Simulation summary

## Dy2O3 (space group Ia-3), substitutional magnesium impurity at the dysprosium site (MgDy), 8a site, CN = 6 (O), d_avg = 2.28 Å
DFT-r2SCAN results
remark: this charge state isn't settled
Bader charge of the Mg atom (defect charge +3): 1.76 e